r²SCAN+D3(BJ) gives HfZrPdS6 [P1] (remark: doubtful) an average electron effective mass of 0.52 m₀.
SevenNet-l3i5 (machine-learned potential) gives Zn2Cd2S3Te [#160] (remark: without LO-TO splitting) a highest-frequency Γ mode without LO–TO splitting of 309 cm^-1.
LDA gives Y3PSb2 [#164] a DOS within ~0.2 eV of E_F of 0.175 states/eV per atom.
LDA predicts that CoPd5 intermetallic [#155] (at 6 GPa) has a DOS within ~0.2 eV of E_F of 1.325 states/eV per atom, a spin polarization around the Fermi energy of -56.67 % and a maximum atom-resolved spin moment of 2.043 μB.
PET-OMat-S (machine-learned potential) predicts that ScIrCoSn [F-43m] has a speed of sound (longitudinal, polycrystalline) of 4.746 km s⁻¹, a polycrystalline transverse sound velocity of 2.482 km s⁻¹ and a Θ_D (elastic) of 326.4 K.
LDA predicts that C10H4F3NO2S [#14] (at 8 GPa) (remark: doubtful) has an average electron effective mass of 7.57 m₀.
rigid-ion Morse (force field) gives LiNbO3-type ZnTiO3 [R3c] (+2.25% shear strain between [0001] and [1-100]) a strain-induced change in total energy of 1.517 meV per atom and a shear stress of 2.131 GPa.
r2SCAN gives the lanthanum palladium aluminum silicide La2Pd4Al3Si [#115] (+2.4% biaxial strain in the (100) plane) a DOS within ~0.2 eV of E_F of 0.591 states/eV per atom, a strain-induced change in total energy of 10.89 meV per atom and an average in-plane stress (σ_xx + σ_yy)/2 (tensile > 0) of 3.713 GPa.
PET-MAD-S 1.6 (machine-learned potential) predicts that MgLa3Ru intermetallic [#221] has an atomic volume of 33.7 Å³ per atom.
r2SCAN predicts that TiAu2Zn [P4/mmm] (on the lattice of TiAu2Al) has a lowest zone-center optical phonon frequency (negative if imaginary) of 66.72 cm^-1.
N12 predicts that Nb2CoAl3 intermetallic [#166] has a DOS within ~0.2 eV of E_F of 0.777 states/eV per atom, an isotropic shear modulus μ (Hill approximation) of 136.2 GPa, a Hill Young's modulus E_H of 326.1 GPa, a C11 of 364.1 GPa, a C12 of 55.24 GPa and a C13 of 110.2 GPa.
HSE12s gives GeSi7C2 [Imm2] a computed VBM–CBM gap of 0.00 eV.
PET-OMAD-S (machine-learned potential) gives Pb4GeSe4Te [R3m] an atomic volume of 27.9 Å³ per atom.
PBEsol gives the calcium molybdenum oxide Ca2MoO5 [#107] (remark: doubtful) an average electron effective mass of 3.66 m₀.
HSE06 predicts that TaW6Mo intermetallic [#123] has a computed VBM–CBM gap of 0.00 eV.
PBEsol gives chromium gallium carbide MAX phase (-1% biaxial strain in the (0001) plane) a DOS within ~0.2 eV of E_F of 0.774 states/eV per atom, a strain-induced change in total energy of 2.247 meV per atom and an average in-plane stress (σ_xx + σ_yy)/2 (tensile > 0) of -3.553 GPa.
r2SCAN predicts that CoIn intermetallic [#12] has a DOS within ~0.2 eV of E_F of 0.486 states/eV per atom, a spin polarization around the Fermi energy of -26.95 % and a maximum atom-resolved spin moment of 1.782 μB.
PBEsol gives RuCo8 intermetallic [#139] (on the lattice of RuIr8) a total magnetic moment per atom of 1.84 μ_B/atom.
PBEsol predicts that LaHI2 [#160] has a hole effective mass (harmonic mean over directions) of 2.716 m₀.
SevenNet-0 (machine-learned potential) predicts that the barium uranium manganese sulfide Ba2UMnS6 [#225] (+0.5% uniaxial strain along [110]) has an atomic volume of 25.1 Å³ per atom.
HISS gives the calcium cobalt fluoride CaCoF6 [#166] (remark: doubtful: the run may have ended in a false, metastable or unconverged electronic or spin state) a total magnetic moment per atom of 0.38 μ_B/atom.
PBEsol predicts that Ru8Ga intermetallic [#139] has an enthalpy of formation of 0.03 eV per atom.
r2SCAN gives TiIrCuAl5 intermetallic [#156] a DOS within ~0.2 eV of E_F of 0.344 states/eV per atom.
PBEsol+D3(BJ) gives Hg2Ba2AsSbF2 [#99] (remark: doubtful: it includes the strain energy of another functional's geometry) an enthalpy of formation of -1.77 eV per atom.